DFT results

We ran r²SCAN+rVV10 on the (100) surface of Ba<sub>3</sub>Pt<sub>2</sub>Bi<sub>7</sub> (P2/m) and found that its E<sub>surf</sub> is 0.52 J/m2.

We ran r²SCAN+rVV10 on the (113) surface of W<sub>3</sub>TeS<sub>5</sub> (Cmc2<sub>1</sub>) and found that its E<sub>surf</sub> is 1.16 J/m2.

When the (11-1) surface of SrCaMgTeO<sub>6</sub> (Pc) is calculated with r2SCAN, the E<sub>surf</sub> is 1.42 J/m2.

When the (0001) surface of Al<sub>5</sub>GeSe<sub>4</sub> (P-3m1) is calculated with r2SCAN, the E<sub>surf</sub> is 0.03 J/m2.

We ran r2SCAN on the (100) surface of Ta<sub>2</sub>NbW<sub>5</sub>Os (C2/m) and found that its E<sub>surf</sub> is 3.21 J/m2.

We ran r²SCAN+rVV10 on the (001) surface of Na<sub>2</sub>ZrGe<sub>2</sub>O<sub>7</sub> (P-1) and found that its E<sub>surf</sub> is 1.13 J/m2.

When the (02-21) surface of Y2ReIr3 (R-3m) is calculated with r2SCAN, the E<sub>surf</sub> is 2.23 J/m2.

We ran r²SCAN+rVV10 on the (310) surface of Ca<sub>3</sub>SnSe<sub>4</sub> (Pm-3m) and found that its E<sub>surf</sub> is 0.64 J/m2.

When the (116) surface of ThZrBi (I4/mmm) is calculated with PBEsol, the E<sub>surf</sub> is 1.26 J/m2.

We ran r2SCAN on the (11-20) surface of ZrCu<sub>2</sub>Zn<sub>3</sub> (P6/mmm) and found that its E<sub>surf</sub> is 1.54 J/m2.

When the (110) surface of Ga<sub>3</sub>Al<sub>5</sub>Ge<sub>6</sub>SiAs<sub>9</sub> (Cm) is calculated with r2SCAN, the E<sub>surf</sub> is 0.78 J/m2.

When the (211) surface of FePd<sub>12</sub>Pt<sub>3</sub> (Im-3m) is calculated with r2SCAN, the E<sub>surf</sub> is 1.79 J/m2.